Co8Zn (space group I4/mmm, #139) was studied in r²SCAN, where its CIELAB lightness L* equals 84, its color coordinate a* equals 0.00, its b* coordinate in CIELAB colour space equals 6 and its CIE 1976 a,b chroma equals 6.
Within r²SCAN, Mg3In (space group Pmmm, #47) is found to have a CIELAB lightness L* of 94, a color coordinate a* of 0.00, a b* coordinate in CIELAB colour space of -1 and a CIE 1976 a,b chroma of 1.
YAgGa (space group P-6m2, #187) was studied in r²SCAN, where its CIELAB lightness L* equals 79, its color coordinate a* equals -3, its b* coordinate in CIELAB colour space equals 16 and its CIE 1976 a,b chroma equals 16.
Within r²SCAN, Hf3RuAl3Ge2 (space group P-62m) is found to have a CIELAB lightness L* of 77, a color coordinate a* of 4, a b* coordinate in CIELAB colour space of 2 and a CIE 1976 a,b chroma of 4.
MoIrZn (space group P4mm, #99) was studied in r²SCAN, where its CIELAB lightness L* equals 82, its color coordinate a* equals -2, its b* coordinate in CIELAB colour space equals -1 and its CIE 1976 a,b chroma equals 2.
Li2AuGe (space group F-43m, #216) was studied in r²SCAN, where its CIELAB lightness L* equals 76, its color coordinate a* equals 23, its b* coordinate in CIELAB colour space equals 44 and its CIE 1976 a,b chroma equals 50.
YTiN2 (space group R-3m, #166) was studied in r²SCAN, where its CIELAB lightness L* equals 50, its color coordinate a* equals 3, its b* coordinate in CIELAB colour space equals -3 and its CIE 1976 a,b chroma equals 4.
Within r²SCAN, YRh6Si4 (space group P-6m2) is found to have a CIELAB lightness L* of 77, a color coordinate a* of 2, a b* coordinate in CIELAB colour space of 3 and a CIE 1976 a,b chroma of 4.
Ca2Co (space group I4/mmm, #139) was studied in r²SCAN, where its CIELAB lightness L* equals 76, its color coordinate a* equals 2, its b* coordinate in CIELAB colour space equals -3 and its CIE 1976 a,b chroma equals 4.
Within r²SCAN, HfZr6Bi2 (space group P-62m, #189) is found to have a CIELAB lightness L* of 78, a color coordinate a* of 2, a b* coordinate in CIELAB colour space of 8 and a CIE 1976 a,b chroma of 8.
Within r²SCAN, ScMo5 (space group Cmmm) is found to have a CIELAB lightness L* of 83, a color coordinate a* of 0.00, a b* coordinate in CIELAB colour space of 1 and a CIE 1976 a,b chroma of 1.
Within r²SCAN, Pd6Ag5Bi (space group Immm, #71) is found to have a CIELAB lightness L* of 82, a color coordinate a* of 0.00, a b* coordinate in CIELAB colour space of 6 and a CIE 1976 a,b chroma of 6.